When the gas-phase dissociative electron attachment e⁻ + Nb(NtBu)H2 → NbH2⁻ + NtBu is calculated with PBE0-D3(BJ)//ωB97X-D3(BJ) (remark: not checked against measurements), the thermochemical threshold energy at 0 K is 4.44 eV.

We ran PBE0-D3(BJ)//ωB97X-D3(BJ) on the gas-phase dissociative electron attachment e⁻ + MgMe(OH) → Mg(OH) + CH3⁻ (remark: not checked against measurements) and found that its thermochemical threshold energy at 0 K is 2.66 eV.

We ran B2GP-PLYP-D3(BJ)//ωB97X-D3(BJ) on the gas-phase ion-pair formation e⁻ + SiCl2(SMe) → SiCl(SMe)⁺ + Cl⁻ + e⁻ (remark: not checked against measurements) and found that its thermochemical threshold energy at 0 K is 7.98 eV.

We ran PBE0-D3(BJ)//ωB97X-D3(BJ) on the gas-phase dipolar dissociation e⁻ + CH3CF2 → CF2⁻ + CH3⁺ + e⁻ (parent molecule: 1,1-difluoroethyl radical) (remark: not checked against measurements) and found that its thermochemical threshold energy at 0 K is 12.48 eV.

We ran B2GP-PLYP-D3(BJ)//ωB97X-D3(BJ) on the gas-phase dissociative ionization e⁻ + Si(NEt2)(OMe)2 → Si(OMe)2 + NEt2⁺ (rearranged) + 2 e⁻ (remark: not checked against measurements) and found that its thermochemical threshold energy at 0 K is 7.00 eV.

We ran r2SCAN-D4//ωB97X-D3(BJ) on the gas-phase dissociative electron attachment e⁻ + GeF2I2 → GeF2I + I⁻ (remark: not checked against measurements) and found that its thermochemical threshold energy at 0 K is -0.53 eV.

When the gas-phase dissociative electron attachment e⁻ + Ir(allyl)(CO) → Ir(allyl)⁻ + CO is calculated with r2SCAN-D4//ωB97X-D3(BJ) (remark: not checked against measurements), the thermochemical threshold energy at 0 K is 2.09 eV.

When the gas-phase dissociative electron attachment e⁻ + AlCp → Al⁻ + Cp is calculated with ωB97M-V//ωB97X-D3(BJ) (remark: not checked against measurements), the thermochemical threshold energy at 0 K is 3.78 eV.

We ran CCSD(T)//ωB97X-D3(BJ) on F-atom loss on electron ionization of gaseous MoSF2 (products: MoSF⁺ + F + 2 e⁻) (remark: not checked against measurements; some of this molecule's thresholds have a large triples correction; spin-contaminated) and found that its thermochemical threshold energy at 0 K is 13.75 eV.

We ran ωB97M-V//ωB97X-D3(BJ) on the gas-phase ion-pair formation e⁻ + tBuCOOH → tBu⁺ + HOCO⁻ + e⁻ (parent molecule: pivalic acid) (remark: not checked against measurements) and found that its thermochemical threshold energy at 0 K is 8.95 eV.

When the gas-phase dissociative electron attachment e⁻ + AlMe2(AsH3) → AlMe(AsH3)⁻ + CH3 is calculated with CCSD(T)//ωB97X-D3(BJ) (remark: not checked against measurements), the thermochemical threshold energy at 0 K is 1.95 eV.

When the gas-phase dissociative ionization e⁻ + MoCl3(PMe3)2 → MoCl2(PMe3)2 + Cl⁺ + 2 e⁻ is calculated with B2GP-PLYP-D3(BJ)//ωB97X-D3(BJ) (remark: not checked against measurements; a ground state's spin is unsure), the thermochemical threshold energy at 0 K is 16.59 eV.